First-principles data

Crystal & Space group & System & Method & Remark & Result \\
\hline
GaAl$_{2}$ & I4/mmm & - & PBE+D3(BJ) & doubtful & density of states within about 0.2 eV of the Fermi level 0.359 states/eV per atom \\
Ti$_{2}$CO & R$\bar{3}$m & -1% isotropic strain within the (11$\bar{2}$0) plane & PBEsol & - & volume 9.7 Å³ per atom \\